Relaxed structures from a DFT study of the reaction Si3H8* → SiH3SiH2* + SiH3* on Si-terminated NbSi2(10-12) precovered with 3.9 N(CH3)2 per nm²

They can include metastable forms and reference structures, such as a clean host or a free molecule. Learned potentials proposed many of the starting structures, and made any amorphous part.

A slab (C12H36N6Nb27Si60), relaxed in rev-vdW-DF2 with the first 45 atoms held:
141
Lattice="14.3393 0 0 -4.658 10.7008 0 0 0 25" pbc="T T F"
Si 10.837 1.617 6
Si 6.56 2.243 6.037
Si -0.275 5.184 6
Si 9.787 5.81 6.037
Si 2.952 8.751 6
Si -1.325 9.377 6.037
Si 13.782 0.504 6.487
Si 2.67 4.071 6.487
Si 5.897 7.638 6.487
Nb 8.364 0.541 6.881
Si 4.105 1.081 6.863
Nb 11.592 4.108 6.881
Si 7.332 4.648 6.863
Nb 0.479 7.674 6.881
Si 10.559 8.215 6.863
Nb 0.284 2.986 7.313
Nb 3.511 6.553 7.313
Nb 6.738 10.12 7.313
Nb 1.702 0.082 7.744
Nb 4.929 3.648 7.744
Nb 8.156 7.215 7.744
Si 9.119 3.031 7.763
Si -1.993 6.598 7.763
Si 1.234 10.165 7.763
Si 12.238 1.901 8.138
Si 1.126 5.468 8.138
Si 4.353 9.035 8.138
Si 6.803 2.023 8.588
Si 2.526 2.649 8.626
Si 10.03 5.59 8.588
Si 5.753 6.216 8.626
Si -1.082 9.157 8.588
Si 8.981 9.783 8.626
Si 9.748 0.911 9.076
Si -1.364 4.478 9.076
Si 1.863 8.045 9.076
Nb 4.331 0.947 9.47
Si 0.071 1.487 9.451
Nb 7.558 4.514 9.47
Si 3.298 5.054 9.451
Nb 10.785 8.081 9.47
Si 6.525 8.621 9.451
Nb 10.589 3.393 9.901
Nb -0.523 6.96 9.901
Nb 2.704 10.526 9.901
Nb 12.017 0.496 10.309
Si 5.098 3.434 10.349
Nb 0.904 4.061 10.294
Si 8.32 7 10.319
Nb 4.13 7.62 10.283
Si -2.775 10.579 10.357
Si 8.2 2.315 10.688
Si 11.457 5.859 10.7
Si 0.324 9.45 10.688
Si 12.853 3.127 11.141
Si 1.715 6.639 11.15
Si 4.967 10.191 11.15
Si 2.719 2.41 11.302
Si 5.926 5.969 11.3
Si 9.186 9.567 11.29
Si 8.915 4.885 11.741
Si -2.183 8.491 11.718
Si 5.684 1.334 11.772
Nb 0.296 1.39 12.013
Nb 3.485 4.967 12.031
Nb 6.734 8.511 12.051
Si 2.585 8.962 12.104
Si 10.516 1.826 12.152
Si -0.663 5.449 12.185
Nb 9.83 7.309 12.376
Nb 3.401 0.192 12.505
Nb 6.616 3.75 12.482
Nb 7.995 0.83 12.774
Nb 0.098 8.011 12.791
Si 12.257 0.143 12.927
Si 1.126 3.889 12.882
Nb 11.183 4.441 12.885
Si 4.336 7.432 12.888
Si 4.214 2.779 13.226
Si 7.454 6.321 13.197
Si 12.758 2.421 13.436
Si -3.756 9.873 13.384
Si 8.982 3.106 13.456
Si -2.168 6.851 13.54
Si 1.182 10.238 13.526
Si 1.87 6.354 13.782
Si 4.975 9.795 13.8
N 3.746 1.65 14.596
N 6.958 5.2 14.567
H 4.86 5.521 14.611
H 1.66 1.989 14.692
N 12.23 3.372 14.88
H -0.474 4.732 15.01
N -4.234 9.727 15.092
H 5.813 1.565 15.155
H 9.011 5.076 15.162
H -0.079 1.066 15.319
C 2.483 1.689 15.348
H 10.713 1.921 15.26
C 5.688 5.324 15.297
H 10.54 7.674 15.344
H 3.059 4.377 15.538
N 1.952 6.149 15.52
H 6.714 8.203 15.475
N 5.186 9.634 15.531
C 4.814 1.482 15.605
C 8.004 5.038 15.601
H 2.279 0.683 15.746
C -1.168 4.19 15.665
C 14.096 0.098 15.809
C 11.338 2.642 15.806
H 5.49 4.375 15.824
H 0.833 7.908 15.816
H 8.358 0.376 15.888
C 10.017 8.492 15.857
H 8.342 10.637 15.856
H 8.967 8.179 16.013
H 4.727 0.495 16.092
H 7.88 4.07 16.117
H 5.735 6.13 16.05
H 2.547 2.393 16.197
C 2.6 5.081 16.243
C 6.117 8.764 16.209
H 10.681 3.355 16.332
H -1.736 4.925 16.26
H 7.919 5.852 16.347
H 4.714 2.265 16.382
H -0.583 3.554 16.357
C 1.326 7.118 16.404
C 4.366 10.403 16.45
H 11.936 2.095 16.559
H 0.132 0.159 16.85
H 1.871 4.525 16.867
H 3.385 5.467 16.924
H 5.589 8.047 16.87
H 10.482 8.627 16.854
H 6.812 9.342 16.851
H 0.563 6.637 17.048
H 9.652 0.311 17.131
H 2.077 7.593 17.066
H 3.736 9.74 17.076
